First-principles data

When an O atom (of a hydroxyl; neighbours Ga at 1.91 Å (which has 5 O), In at 2.18 Å (5 O); H at 0.973 Å; 0.97 Å from the defect) at interstitial H (charge -1; as a hydroxyl; nearest metals Ga at 2.4 Å, In at 2.8 Å, In at 2.8 Å, Ga at 2.9 Å and Zn at 2.9 Å) in low-density amorphous structure of InGaZnO$_4$ at 5.53 grams per cubic centimetre is calculated with r²SCAN ΔSCF (remark: a learned potential made the glass; it may ionize in a larger cell; metals trap two of the electrons, and in HSE06 such forms are almost never as stable as charge +1; includes a lasting rearrangement of the glass; without the cell's charged background, about 0.2 eV higher per unit of positive charge), the core-level O 1s binding-energy shift (relative to its element's mean in the defect-free film) is 0.87 eV.